First-principles data

Pt2YLu2 (space group P3m1); DFT-r2SCAN; magnetic moment 0.0 μ_B/atom
FeAlO2(OH)2 (space group Pm); DFT-r2SCAN; calculated density 3.99 g/cm^3; E_hull (compound itself excluded from the hull) 47 meV/atom; E_coh per atom 4.96 eV atom⁻¹